r2SCAN predicts that InLuO₃ (No. 185) has a minimum site-exchange energy of two unlike atoms of 0.78 eV.